DFT results

When a (111)-oriented surface of Ti2VO6 [P4_2/mnm] is calculated with r²SCAN (remark: may be polar), the surface energy σ is 1.10 J/m².